Simulation summary

CuTaTe2 in P2_1/m, no. 11
functional: PET-OMat-S (machine-learned potential)
bulk modulus: 70 GPa